DFT results

1. Ni5Rh4Cu (C2/m): DFT-r2SCAN Ni 3d orbital occupancy per atom 8.7, nickel 3d band centre (filled states only, Fermi level at zero) -2.22 eV, Rh 4d orbital occupancy per atom 8.3, rhodium 4d band centre (filled states only, Fermi level at zero) -2.95 eV, Cu 3d orbital occupancy per atom 9.7, copper 3d band centre (filled states only, Fermi level at zero) -2.93 eV
2. Al2Ga2AgCa (#164): DFT-r2SCAN lightness in the CIE L*a*b* color space 82, a* -3, b* 0.00, C* (CIELAB color) 3
3. CdAg3F6 (#14): DFT-r2SCAN E_f -1.58 eV per atom
4. FeCoYO5 (#14): r²SCAN+U electron effective mass in a direction tilted 11 degrees from the c axis 6.8 m_0, me* (11° from a*) 32 m_0
5. Tl2CaHfO6 (R3): DFT-r2SCAN computed Eg^dir 1.55 eV, computed Eg (with SOC) 1.51 eV
6. Sn4PaS7 (#8): r²SCAN+rVV10 PDOS(EF) of protactinium 6d orbitals per eV per atom of Pa 0.18, PDOS(EF) of protactinium 5f orbitals per eV per atom of Pa 0.61, PDOS(EF) of tin 5s orbitals per eV per atom of Sn 0.33, PDOS(EF) of tin 5p orbitals per eV per atom of Sn 0.12, PDOS(EF) of sulfur 3p orbitals per eV per atom of S 0.28
7. Th3Cr2N6 (#139): DFT-r2SCAN Cr-projected spin moment magnitude from a calculation with spin-orbit coupling 1.74 μ_B
8. Rh5Mg3Si2 (#127): DFT-r2SCAN volume-normalised absorption cross-section of a small spherical particle in water over 400–700 nm 22 μm²/μm³, volume-normalised absorption cross-section of a small spherical particle in water over 700–1350 nm 5.9 μm²/μm³
9. Nb5FeRu10B4 (P4/m), 99Ru Mössbauer spectrum: DFT-r2SCAN average isomer shift relative to Ru metal -0.12 mm/s
10. C14H12Br2N2Pb (C2/c): DFT-HSE06 computed Eg^dir 3.15 eV, computed Eg (with SOC) 3.08 eV, computed Eg^dir (with SOC) 3.08 eV
11. KCmS2 (R-3m): r²SCAN+rVV10 conduction-band density-of-states effective mass 1.2 m_0, CB effective density of states at 300 K 3.3e+19 cm^-3, energy separation to the next conduction band of the same spin 0.05 eV, hole mass 0.86 m_0, hole DOS mass mdh 1.4 m_0, VB effective density of states at 300 K 4.1e+19 cm^-3
12. FeNi15Al4 (P4/mmm): DFT-r2SCAN E_f -0.36 eV per atom
13. Fe4Li8O11 (#1): r²SCAN+U highest spin moment in any atom-centred sphere 3.93 μ_B
14. HgCu2SiTe2Se2 (#42): r²SCAN+rVV10 shifted to the HSE06 gap refractive index along the a axis at 589 nm 3.35, index of refraction along b at a wavelength of 589 nm 3.68, refractive index along the c axis at 589 nm 3.62
15. MgLaCa (#129): DFT-r2SCAN volume-normalised absorption cross-section of a small spherical particle in water over 400–700 nm 28 μm²/μm³, volume-normalised absorption cross-section of a small spherical particle in water over 700–1350 nm 5.1 μm²/μm³
16. InRh5Zr2B2 (#127): DFT-r2SCAN unscreened Drude plasma frequency ħω_p 3.96 eV, smallest principal Drude plasma energy ħω_p 1.92 eV, lowest plasmon energy 13.46 eV, solar absorptivity of the opaque material 46 %, light transmittance τv of a 10 nm layer 26 %, spectral width of the hyperbolic regime 0.00 eV